Computed values

When TiAl (P4/nmm, no. 129) is calculated with r2SCAN, the average volume per atom is 16.3 Å3/atom.
We ran r2SCAN on MgIr₂Al (Fm-3m, no. 225) (on the lattice of MgIr2Si) and found that its mean NN distance is 2.590 Å and its average nearest-neighbor distance at the 8-coordinate Al site is 2.590 Å.
When SiO2 (P6222) is calculated with PBEsol, the theoretical density is 2.372 g/cm³, the mean NN distance is 1.625 Å, the cell parameter along the c axis is 5.588 Å and the min. NN distance for Si is 1.625 Å. In the lab, it shows a density of 2533 kg/m³ (β-quartz, high-temperature phase) and a = 4.999, c = 5.457 Å (β-quartz (high temperature), high-temperature phase).
When ZrPd₃Si₂Ge₂ (Pm, no. 6) is calculated with MACE-MPA-0 (machine-learned potential), the average volume per atom is 16.7 Å3/atom.
We ran PBEsol on MoCoSi (F-43m, no. 216) (-3% biaxial strain in the (001) plane) and found that its net spin moment is 0.16 μ_B/atom.
We ran PBE on MgGeO₂ (P3m1, no. 156) and found that its theoretical density is 3.449 g/cm³, its mean NN distance is 2.014 Å, its a-axis length is 3.333 Å, its cell parameter along the c axis is 12.91 Å and its average nearest-neighbor distance at the 4-coordinate Ge site is 2.379 Å.
When Sr₂BiNbO₆ (P4/mmm, no. 123) is calculated with PBEsol, the average volume per atom is 15.3 Å3/atom.
We ran PBEsol on In₃PAs₂ (Imm2, no. 44) and found that its average volume per atom is 27.3 Å3/atom.